compound & case & functional & remark & transition level above valence band of amorphous InGaZnO4 (+4/+3) [eV] \\
\hline
oxygen vacancy with incorporated sulfur near the interface between amorphous SiO₂ and the amorphous InGaZnO₄ beneath it & 1.3 Å into the amorphous InGaZnO4 from interface 1 & HSE06 & one site in one model; a metastable level; the glass itself may hold the carrier; includes a wider rearrangement of the stack; an unsure charge correction; this method missed its lab check & 2.43 \\